Simulation summary

Sr₂CdO₃ [I4/mmm], P = 4 GPa by hybrid DFT (HSE06) => calculated lowest direct band-gap energy E_dir 3.447 eV
ScLa2Zn3 [P4/mmm] by PET-MAD-S 1.6 (machine-learned potential) => lowest Γ-point phonon frequency excluding acoustic modes (imaginary reported as negative) 59.75 cm-1
HfFe5 [F-43m], at 7.5 GPa by DFT (r2SCAN) => volume per atom 12.8 Å^3/atom
Zn2SiO4 [Fd-3m] by r2SCAN+D3(BJ)-ATM => highest Γ-point phonon frequency of the simulation cell 835.3 cm-1
HfZr₃Pd₂ [P4mm] by PET-OMAD-S (machine-learned potential) => Voigt–Reuss–Hill shear modulus 37.51 GPa, E_Hill 102.2 GPa, elastic stiffness constant C11 179.8 GPa, elastic stiffness constant C12 91.85 GPa, elastic stiffness constant C13 116.7 GPa, elastic stiffness constant C33 124.3 GPa
HfGe2 [Cmcm], +2% uniaxial strain along [001] by DFT (r2SCAN) => longest Ge bond length in the first coordination shell 2.878 Å, average strain perpendicular to the loading direction -0.573 %
Li2SiSSe2 [Imm2] by PET-OMat-S (machine-learned potential) (remark: without LO-TO splitting) => highest Γ-point phonon frequency 473 cm-1
Ba3SrAu2O4Cl2 [Cm] by SevenNet-l3i5 (machine-learned potential) => Voigt–Reuss–Hill shear modulus 12.24 GPa, E_Hill 33.49 GPa, isotropic Poisson ratio (VRH) 0.368, isotropic aggregate V_P 3.255 km/s, transverse elastic wave velocity in the polycrystal 1.486 km/s, θ_D^el 169.0 K